Calculated properties

a mean-field microkinetic model on r2SCAN+rVV10//rev-vdW-DF2 (worse than guessing on published processes) gives tungsten thermal ALD on W(110), precursor WBr₅, second reactant CH₃CH₂I, third reactant H₂ (doses: 10 Pa for 2 s then 100 Pa for 10 s then 100 Pa for 10 s, with 5 s purges) (remark: this model missed its lab check; depends on steps whose barriers are unknown; no growth of W; that may be false, as this functional puts deposition too far uphill) a net number of W atoms deposited per unit area per cycle at 100 °C of 0.00 atoms/nm² and a net number of W atoms deposited per unit area per cycle at 200 °C of 0.00 atoms/nm².